DFT results

crystal & symmetry & method & remark & result \\
\hline
chalcopyrite-type LiPN$_{2}$ & - & r²SCAN & signs depend on the cell's orientation & electronic EO coefficient r$_{41}$^el -0.77 pm/V; electronic EO coefficient r$_{63}$^el -0.80 pm/V \\
boron nitride (BN) & P-6m2, No. 187 & r2SCAN and r2SCAN+rVV10 & signs depend on the cell's orientation & electronic EO coefficient r$_{22}$^el 2.86 pm/V \\